Calculated properties

[DD-PBE0 on HSE06 geometries] monoclinic HfO2 (space group P21/c), La on Hf's site, charge 0, spin 1/2, about C1 symmetry, nucleus: Hf with 7 O at 2.02 to 2.29 Å, 3.89 Å from the atom with the most spin: net spin within the atom's Voronoi cell = 0.005 electrons
[PBEsol on HSE06 geometries] Si, Ge–Fe complex (Ge_Si–Fe_i), charge +1, spin 3/2, about Cs symmetry, nucleus: Si with 4 Si at 2.33 to 2.39 Å and 1 Fe at 2.47 Å, 2.47 Å from the atom with the most spin: net spin within the atom's Voronoi cell = 0.054 electrons
[HSE06] zinc-blende SiGe, Si vacancy, an ordered alloy, charge -3, spin 1/2, about C2v symmetry, nucleus: Si with 4 Ge at 2.41 to 2.47 Å, 2.47 Å from the atom with the most spin, mean of 2 alike: net spin within the atom's Voronoi cell = 0.069 electrons, l = 0 projected spin population in the atom's PAW sphere = 0.006 electrons, site-projected net spin of p character (PAW sphere) = 0.021 electrons, N_d↑ − N_d↓ in the atom's PAW sphere = 0.002 electrons
[DD-PBE0 on HSE06 geometries] Si2N2O (space group Cmc21), Cu on Si's site, charge -2, spin 1/2, about C1 symmetry, nucleus: Si with 1 O at 1.57 Å and 3 N at 1.74 to 1.75 Å, 3.02 Å from the atom with the most spin: net spin within the atom's Voronoi cell = 0.004 electrons
[HSE06] α-quartz SiO2, Al–N complex (Al_Si–N_O), charge 0, spin 1, about C1 symmetry, nucleus: Si with 3 O at 1.59 Å and 1 N at 1.77 Å, 1.77 Å from the atom with the most spin: net spin within the atom's Voronoi cell = 0.009 electrons, l = 0 projected spin population in the atom's PAW sphere = -0.006 electrons, site-projected net spin of p character (PAW sphere) = -0.012 electrons, N_d↑ − N_d↓ in the atom's PAW sphere = 0.007 electrons
[DD-PBE0 on HSE06 geometries] 4H-SiC, F–F complex (F_C–F_i), 4H polytype, charge +1, spin 1/2, on the quasi-cubic site of C, about C1 symmetry, nucleus: Si with 1 F at 1.82 Å and 3 C at 1.83 to 1.86 Å, with the most spin (remark: probably depends on the cell's size): net spin within the atom's Voronoi cell = 0.124 electrons
[PBEsol on HSE06 geometries] β-Si3N4 (space group P63/m), Pt on Si's site, charge -1, spin 1/2, about C1 symmetry, nucleus: Pt with 4 N at 1.97 to 2.12 Å, part of the defect and with the most spin: net spin within the atom's Voronoi cell = 0.482 electrons
[r²SCAN on HSE06 geometries] HfZrO4 (space group Pc), Hf vacancy, polar orthorhombic phase, Hf and Zr in alternate (001) planes, charge -1, spin 1/2, about C1 symmetry, nucleus: Zr with 7 O at 2.04 to 2.29 Å, 5.12 Å from the atom with the most spin (remark: the state is in doubt): net spin within the atom's Voronoi cell = 0.000 electrons
[r²SCAN on HSE06 geometries] C-type Y2O3, O vacancy, charge -1, spin 1/2, about C1 symmetry, nucleus: Y with 6 O at 2.24 to 2.38 Å, 3.9 Å from the atom with the most spin: net spin within the atom's Voronoi cell = 0.085 electrons